Crystal & Space group & System & Method & Remark & Formation enthalpy [eV] \\
\hline
ordered Sn0.125Si0.875C & No. 6 & v_Si⁰ (site 7 of 7), 32-atom simulation cell, with respect to the elemental phases & PBE+D3 & doubtful: it includes the strain energy of another functional's geometry & 7.05 \\
TaNb3N4 & Imm2 & neutral N vacancy (next to 5 Nb and 1 Ta), 32-atom cell, from the pure elements & DFT-r2SCAN & - & 3.30 \\